Simulation summary

At the r2SCAN+rVV10 level, the etch step SOCl2(g) → Cl (on 1 Ge) + SOCl (on 1 Ge and 1 O) (SOCl2 breaking its S-Cl bond) on GeO2(110) (rutile, P4_2/mnm, clean surface) (1.07 nm² cell) (remark: sensitive to the slab's thickness) shows a theoretical initial thin-slab band gap including surface states of 2.26 eV, a theoretical band gap of the thin slab at the transition state, including surface states of 2.32 eV and a theoretical thin-slab band gap including surface states with the products adsorbed of 2.07 eV.